With rVV10, we obtain for trigonal Ge2SSe2Te (#156) (remark: without LO-TO splitting) a top optical phonon of 315 cm⁻¹. Calculations on trigonal WNbMo4 (#164) with PBEsol (remark: without LO-TO splitting) yield a top optical phonon of 252 cm⁻¹. Calculations on magnesium metasilicate post-perovskite (#63) (ε_[010] = -2%, uniaxial) with HSE06+BSE yield a refractive index at 589 nm with excitons of 1.853. When unstrained MgSiO3 (clinoenstatite) is measured, the refractive index is 1.66 (at 589 nm, single value). Calculations on Hf2Zr2As (P-3m1) with r²SCAN+rVV10 yield a volume of 22.0 Å³ per atom. Calculations on Cu3Au-type Pt3Ni with vdW-DF-C09 yield a density of states within about 0.2 eV of the Fermi level of 1.603 states/eV per atom, a mean Fermi velocity of 2.953 10⁵ m/s and a largest spin moment on one atom of 0.726 μB. With optB88-vdW, we obtain for tetragonal CaPtN (#131) (+4.5% isotropic strain within the (110) plane) a volume of 17.7 Å³ per atom. With LDA+U, we obtain for trigonal MgCd2S3 (#164) a static permittivity of 23.2. With SevenNet-l3i5 (machine-learned potential), we obtain for SnGe4Se4Te (R3m) (-1.5% biaxial strain in the (0001) plane) (remark: without LO-TO splitting) a top optical phonon of 204 cm⁻¹.